Compound, System, Functional, Remark, Result
reduced-density amorphous InGaZnO4 (ρ = 5.53 g cm⁻³), "Zn atom (neighbours O at 1.87, 1.94, 2.01 and 2.14 Å; nearest metal Ga at 2.90 Å), melt-quench model no. 6, without defects", LAK ΔSCF on r2SCAN geometries, not checked against measurements; a learned potential made the glass, core-level Zn 2p binding-energy shift (relative to its element's mean in the defect-free film) 0.35 eV
homogeneous gas-phase silylation step MoCl5 + SiH2Cl2 → Mo(SiHCl2)Cl4 + HCl, -, CCSD(T)//ωB97X-D3(BJ), not checked against measurements, reaction enthalpy at 298 K 29.3 kJ/mol
"initially bare NiSi(010) surface (Pnma, shortest axis b) at an adsorbed F coverage of 14.2 nm⁻²", "removal of one surface atom as Ni(g), in-plane supercell area: 1.13 nm2", r2SCAN+rVV10, "not checked against measurements; a rebuilt layer, which a real surface needn't reach; an upper bound; the starting surface has a lower form", "removal energy (at the easiest site found, with any ligands taken from the surface) 4.88 eV"
adsorbed MoO on Mo(110) with preadsorbed C at 7.1 atoms/nm², periodic surface cell of 1.12 square nanometres, RPBE//rev-vdW-DF2, "the same calculation in rev-vdW-DF2 missed its lab check on clean surfaces; the surface itself rearranges; the layer rearranges into a higher form than its reference, and a lower one may exist; the layer has a lower arrangement that the search missed; the search may have missed a lower arrangement of the layer; may include a further rebuilding of the surface", "formation energy (against Mo(s), H2O(g) and H2(g)) -1.75 eV; change in adsorption energy from the clean surface (positive if weaker) -1.87 eV"
OZn, "Cu interstitial (Cu_i), +1 charge state, 1 × 10²⁰ defects per cm³, excluding scattering by free carriers, isotropic average", PBEsol (partly with r2SCAN force constants) + T-matrix and Boltzmann transport, the same calculation in r2SCAN missed its lab check on dopants that give free carriers; the defect's scattering is probably a little low, lattice thermal conductivity at 300 K (free paths limited by boundaries to 20 nm) 8.14 W/(m K); lattice thermal conductivity at 300 K (free paths limited by boundaries to 100 nm) 13.6 W/(m K); lattice thermal conductivity at 300 K (free paths limited by boundaries to 1000 nm) 19.4 W/(m K)
a-SiO2 with a surface OH coverage of 4.1 per nm², "reaction Ru(tmm)(CO)3 → Ru(tmm)(CO)2* + CO (Ru(tmm)(CO)3 = tricarbonyl(trimethylenemethane)ruthenium) at a full inhibitor layer of 2,2,6,6-tetramethyl-3,5-heptanedione (enol) (bound by Hthd + OH* → C11H19O2* + H2O; 1.4 per nm²), 1.45 nm² periodic slab model", optB88-vdW//r2SCAN+rVV10, not checked against measurements; one patch of a glass that a learned potential made; the reference layer relaxed to a lower form; the slab has a lower form, reaction energy (from the separated reactants to the adsorbed products) 0.94 eV
a-Ta2O5 with a surface OH coverage of 4.7 per nm², "reaction [C6H6N]* + MoO2Cl2 → Cl* + [C6H6N]MoO2Cl at a full inhibitor layer of aniline (bound by aniline + OH* → C6H6N* + H2O; 3.9 per nm²), less one molecule per cell,, 10 Pa gas pressure, 1.27 nm² cell", transition-state theory on HSE06-D3(BJ)//r2SCAN+rVV10, not checked against measurements; in the adsorbed product the ligand only bridges to the surface; one patch of a glass that a learned potential made; the slab has a lower form; with estimated vibrations, "log10 of the net rate per site in s⁻¹, ignoring competing reactions (250 °C) -0.8; log10 of the net rate per site in s⁻¹, ignoring competing reactions (400 °C) -0.9; log10 of the net rate per site in s⁻¹, ignoring competing reactions (550 °C) -0.9"
SiH2 on hydroxylated monoclinic ZrO2(-111) with 4.5 bridging OH per nm², "adsorbed without dissociation, 0.75/nm²", r2SCAN+rVV10, a bond of the surface opens, deformation energy of the surface 0.93 eV; deformation energy of the adsorbate 0.09 eV; interaction energy of the deformed adsorbate and surface -3.76 eV; nonlocal dispersion term of the adsorption energy -0.15 eV; zero-point energy change on adsorption 0.17 eV; highest harmonic wavenumber of the adsorbate 2102 cm-1
clean Ru(0001) surface, "phenol adsorbed, 1.01 nm² periodic slab model", optB88-vdW//r2SCAN+rVV10, not checked against measurements, molecular adsorption energy (negative if bound) -2.23 eV
wurtzite ZnO with Al on 12.5% of the cation sites and compensating vacancies on 6.25% of the cation sites, "stress-free, one quasi-random Zn39Al6O48 cell", HSE06, the same calculation in r2SCAN+rVV10 missed its lab check, optical permittivity perpendicular to c 3.46; optical permittivity along c 3.51
"reaction Mo(C6H6)2(g) + 2/3 Si3H8(g) → MoSi2(s) + 2 C6H6(g) + 8/3 H2(g), per Mo(C6H6)2 consumed", -, r2SCAN+rVV10//rev-vdW-DF2, "this method missed its lab check, putting depositions too far uphill", electronic reaction energy -3.45 eV; reaction free energy with each gas at 1 bar (200 °C) -5.14 eV; reaction free energy with each gas at 1 bar (300 °C) -5.47 eV; reaction free energy with each gas at 1 bar (400 °C) -5.80 eV
a-InGaZnO (In:Ga:Zn = 3:1:2), "Zn atom (bonded to 4 O; 2.30 Å from the defect) at interstitial H (charge -1; as a hydroxyl; nearest metals Zn at 2.3 Å, Zn at 2.5 Å, In at 2.8 Å, In at 2.8 Å and Zn at 2.9 Å)", r²SCAN, "such values missed their lab check; a learned potential made the glass; it may ionize in a larger cell; metals trap two of the electrons, and in HSE06 such forms are almost never as stable as charge +1", quadrupole coupling C_Q of ⁶⁷Zn 17.9 MHz; field-gradient asymmetry η 0.80
an adlayer of C6H6 on Si-terminated C49-TiSi2(021) (axes a < c < b), 1.9 nm² cell, r2SCAN+rVV10//rev-vdW-DF2, not checked against measurements, mean adsorption energy per adsorbate (negative if bound) (0.5 per nm²) -0.51 eV; mean adsorption energy per adsorbate (negative if bound) (1.1 per nm²) -0.50 eV; mean adsorption energy per adsorbate (negative if bound) (1.6 per nm²) -0.51 eV; mean adsorption energy per adsorbate (negative if bound) (2.1 per nm²) -0.50 eV
gaseous CoCl2(NH2), name: amidodichlorocobalt, r2SCAN-D4//ωB97X-D3(BJ), "not checked against measurements; not a one-electron transition, so may not be a spectrum's first strong band", anion vertical detachment energy 3.22 eV
a-HfO2 with a surface OH coverage of 6.7 per nm², "reaction O-H* + HfCl4 → O-HfCl3* + HCl at a full inhibitor layer of (dimethylamino)trimethylsilane (bound by SiMe3(NMe2) + H* → SiC3H9* + C2H7N; 2.5 per nm²), less one molecule per cell,, 10 Pa gas pressure, 1.19 nm² cell", transition-state theory on HSE06-D3(BJ)//r2SCAN+rVV10, "not checked against measurements; from a constrained structure, not a true saddle; one patch of a glass that a learned potential made; other bonds change too; the products lie above the transition state; with estimated vibrations", "log10 of the net rate per site in s⁻¹, ignoring competing reactions (150 °C) -4.9; log10 of the net rate per site in s⁻¹, ignoring competing reactions (250 °C) -1.4; log10 of the net rate per site in s⁻¹, ignoring competing reactions (350 °C) 0.9"
the gas-phase reaction Cu(NMe2) → CuH + MeN=CH2, -, transition-state theory on r2SCAN-D4//PBE0-D3(BJ), not checked against measurements, log10 of the high-pressure rate constant in s⁻¹ (200 °C) -2.2; log10 of the high-pressure rate constant in s⁻¹ (300 °C) 0.5; log10 of the high-pressure rate constant in s⁻¹ (400 °C) 2.5
a-InGaZnO (In:Ga:Zn = 1:3:2), "Zn atom (bonded to 4 O; 3.13 Å from the defect) at interstitial H (charge -1; as a hydroxyl; nearest metals Ga at 2.4 Å, Ga at 2.4 Å, In at 2.6 Å, In at 2.6 Å and Ga at 3.0 Å)", r²SCAN, "such values missed their lab check; a learned potential made the glass; it may ionize in a larger cell; metals trap two of the electrons, and in HSE06 such forms are almost never as stable as charge +1", quadrupole coupling C_Q of ⁶⁷Zn -29.5 MHz; field-gradient asymmetry η 0.36
perovskite-phase SrZrO3 with Ba occupying 4 of the Sr sites in 8 formula units, "one special quasirandom structure, stress-free", LDA, not checked against measurements, energy relative to 0.5 perovskite SrZrO3 + 0.5 perovskite BaZrO3 57.5 meV per formula unit
gas-phase dissociative ionization e⁻ + GeCl(NMe2) → GeCl + NMe2⁺ + 2 e⁻, -, PBE0-D3(BJ)//ωB97X-D3(BJ), "not checked against measurements; a ground state's spin is unsure; the ion is taken intact, though it has a lower isomer", thermochemical threshold energy at 0 K 11.91 eV
amorphous Ga-Zn oxide (Ga:Zn = 1:2), "Zn atom (neighbours O at 1.91, 1.91 and 2.03 Å; H at 1.71 Å; nearest metal Zn at 2.61 Å; 1.71 Å from the defect) at an O vacancy holding two H (charge 0; as two H on metals; the missing O was bonded to 1 Ga and 3 Zn; nearest metals Zn at 1.6 Å, Ga at 1.9 Å, Zn at 1.9 Å, Zn at 3.0 Å and Zn at 3.2 Å)", r2SCAN ΔSCF, not checked against measurements; a learned potential made the glass, core-level Zn 2p binding-energy shift (relative to its element's mean in the defect-free film) -0.38 eV
pseudomorphic Co on monolayer h-BN, -, r2SCAN+rVV10, this method missed its lab check on wetting, binding energy per atom of the first monolayer against free atoms (positive if bound) 3.30 eV
gas-phase dissociative ionization e⁻ + GaMe(vinyl) → Ga(vinyl)⁺ + CH3 + 2 e⁻, -, B2GP-PLYP-D3(BJ)//ωB97X-D3(BJ), not checked against measurements, thermochemical threshold energy at 0 K 9.21 eV
bare TiN(100) slab, "reaction [CH3O]* + Ru(PhEt)(Et-chd) → [CH3O]Ru(PhEt)* + Et-chd (Ru(PhEt)(Et-chd) = (1-ethyl-1,4-cyclohexadiene)(ethylbenzene)ruthenium) at a full inhibitor layer of trimethoxy(propyl)silane (bound by Si(nPr)(OMe)3 → SiC5H13O2* + CH3O*; 1.7 per nm²), 10 Pa gas pressure, 1.78 nm² cell", transition-state theory on optB88-vdW//r2SCAN+rVV10, "not checked against measurements; a spectator ligand has slipped on or left its metal; from a constrained structure, not a true saddle; its electronic state is in doubt; the separated products may be too high; with estimated vibrations", "log10 of the net rate per site in s⁻¹, ignoring competing reactions (150 °C) -20.1; log10 of the net rate per site in s⁻¹, ignoring competing reactions (250 °C) -16.5; log10 of the net rate per site in s⁻¹, ignoring competing reactions (350 °C) -14.1"
wurtzite AlN with Mg on 4.17% of the cation sites and O on 4.17% of the anion sites, "stress-free, one quasi-random Al46Mg2N46O2 cell, lowest unconstrained path found for polarization reversal in 48 formula units", HSE06 on r2SCAN+rVV10 geometries, not checked against measurements, switching barrier 83.4 meV per formula unit